{"compound": "Cs3Ni2F10", "space_group": "Pmmm", "method": "r2SCAN+U", "remark": "the magnetic order is undecided", "net magnetic moment μ [μ_B/atom]": 0.07}